Task: estimate the HSE result for Cd2MgBeTeSe3 (Cm) (remark: doubtful: it includes the strain energy of another functional's geometry).
Answer: energy of mixing from BeMgCd2Te4 and BeMgCd2Se4 in the P-42m structure 15.19 meV/atom